Calculations on IrNi$_{2}$CoLa$_{8}$ (P2/m) with DFT-r2SCAN yield a formation energy of -0.2 eV/atom.